Calculated properties

- TaReSe3Te [P3m1], at 6 GPa: PBE+D3(BJ) net spin moment 0.0 μB per atom
- SnFeGe [Ima2], spins alternating (100) planes: r2SCAN net spin moment 0.0 μB per atom
- cubic NiVSi [#216]: LAK net spin moment 0.3 μB per atom
- cubic AuCo$_{3}$ [#221]: PBE net spin moment 1.3 μB per atom
- tetragonal Pd$_{2}$FeMn [#119]: r2SCAN+rVV10 net spin moment 0.2 μB per atom
- monoclinic NiMnP$_{2}$S$_{6}$ [#5], biaxially strained by +1.2% in the (001) plane: rev-vdW-DF2 net spin moment 0.3 μB per atom
- hexagonal RhCoAs [#189], under 4 GPa: PBEsol net spin moment 0.4 μB per atom
- rhombohedral NiPd [#166], biaxially strained by +1.5% in the (0001) plane: PBEsol net spin moment 0.5 μB per atom
- orthorhombic FeGeSi [#69], biaxially strained by +1.5% in the (001) plane: LDA net spin moment 0.0 μB per atom
- trigonal CrMgNaF$_{6}$ [#150]: r2SCAN net spin moment 0.3 μB per atom
- Li3Co2TaO6 [C2/m]: PBEsol net spin moment 0.5 μB per atom
- SnNiPF [P4/mmm]: HSE06 net spin moment 0.3 μB per atom
- tetragonal Cu$_{2}$SiO$_{4}$ [#141]: PBE net spin moment 0.3 μB per atom
- tetragonal NbCo$_{2}$Ti [#123]: PBEsol (remark: not the ground state) net spin moment 0.6 μB per atom
- monoclinic Ga$_{4}$FeAgSe$_{8}$ [#5], +2.25% [010]/[100] shear strain: PBE net spin moment 0.3 μB per atom
- Eu2TiO4 [I4/mmm]: LDA net spin moment 2.0 μB per atom
- tetragonal Ni$_{2}$FeMn [#123], biaxially strained by -2% in the (001) plane: r2SCAN net spin moment 0.0 μB per atom
- trigonal V$_{2}$STe$_{2}$ [#156], biaxially strained by -3.6% in the (0001) plane: PBE net spin moment 0.0 μB per atom
- FePb2TaO6 [C2/m]: PBE net spin moment 0.5 μB per atom
- hexagonal MnB$_{2}$ (manganese diboride) [#191], biaxially strained by -0.8% in the (0001) plane: PBEsol net spin moment 0.0 μB per atom [experimental value: unstrained MnB2 (AlB2 type, P6/mmm): saturation moment per atom = 0.0633 μB]
- hexagonal Cu$_{5}$Co$_{3}$Ru$_{2}$ [#187], biaxially strained by +2% in the (10-10) plane: LDA net spin moment 0.3 μB per atom
- Ca2HfRuO6 [C2/m, No. 12], same cell size and shape as Sr2HfRuO6: LAK net spin moment 0.2 μB per atom
- VFePd3Ni3 [P-4m2]: PBEsol net spin moment 0.7 μB per atom
- cubic SnFeOs$_{2}$ [#225]: LDA (VWN) net spin moment 0.9 μB per atom